Computed values

With r²SCAN+rVV10, we obtain for a gain peak (mostly the Si-H stretch of SiH bonded to three Si; the higher in wavenumber of 2 such) in the infrared difference spectrum (after less before, reacting groups only, field normal to the surface, 20 cm-1 line width) of the step Si-H* + CoCp2 → Si-C5H5* + CoH(C5H5) on Si(100)-(2×1), with one H on each dimer atom (1.2 nm² cell) (remark: not checked against measurements; the product may have lower forms) an infrared intensity gained (per cell, as that of one line of the same height) of 12 km/mol.

With r²SCAN+rVV10, we obtain for a gain peak (mostly the bend of OH bonded to Hf and Si) in the infrared difference spectrum (after less before, reacting groups only, field normal to the surface, 20 cm-1 line width) of the step O-HfI3* + H → O-HfI2* + HI (earlier: HfI4 binds at O-H and loses I as HI) on α-cristobalite SiO2(101) surface with 4.9 single silanol groups per nm² (1.6 nm² per periodic cell) (remark: not checked against measurements; the product may have lower forms) an infrared intensity gained (per cell, as that of one line of the same height) of 110 km/mol.

Calculations on a gain peak (mostly the umbrella of CH3 bonded to Si) in the infrared difference spectrum (after less before, reacting groups only, field normal to the surface, 20 cm-1 line width) of the step O-H* + SiMe3(NMe2) → O-SiMe3* + HNMe2 on (2×1)-reconstructed Ge(100) surface with each dimer capped by one OH and one H and all OH on the same side of the row (1.3 nm² per periodic cell) with r²SCAN+rVV10 (remark: not checked against measurements; the product may have lower forms) yield an infrared intensity gained (per cell, as that of one line of the same height) of 18 km/mol.

Calculations on a gain peak (mostly the umbrella of CH3 bonded to Al) in the infrared difference spectrum (after less before, reacting groups only, field normal to the surface, 20 cm-1 line width) of the step O-H* + AlMe3 → O-AlMe2* + CH4 on (-111) facet of monoclinic HfO2 hydroxylated to 2.3 terminal and 2.3 bridging OH sites per nm² (1.3 nm² per periodic cell) with r²SCAN+rVV10 (remark: not checked against measurements; the product may have lower forms) yield an infrared intensity gained (per cell, as that of one line of the same height) of 17 km/mol.

With r²SCAN+rVV10, we obtain for a gain peak (mostly the bend of CH bonded to two C, Pt and Ru; the lower in wavenumber of 2 such) in the infrared difference spectrum (after less before, reacting groups only, field normal to the surface, 20 cm-1 line width) of the step Pt(MeCp)Me3 → C9H15Pt* + H* (Pt(MeCp)Me3 dissociates at a C-H bond of the ring's methyl) on bare ruthenium (0001) substrate (1.0 nm² per periodic cell) (remark: not checked against measurements; the product may have lower forms) an infrared intensity gained (per cell, as that of one line of the same height) of 2.7 km/mol.